Crystal  Case  Functional  Remark  Bader charge of Rh (ground state) [e]  Bader charge of Rh (with the core hole, counting its charge) [e]
uncovered (111) face of rhodium  surface Rh atom (bonded to H and 9 Rh; level with the adsorbate-free surface's top heavy atom; one of 2 alike) beside reacted EtSH (split into C2H5S (on Rh) and H (on Rh)), adsorbed at an areal density of 1.01/nm²  r²SCAN on r²SCAN+rVV10 geometries  other products may be lower  -0.01  -0.13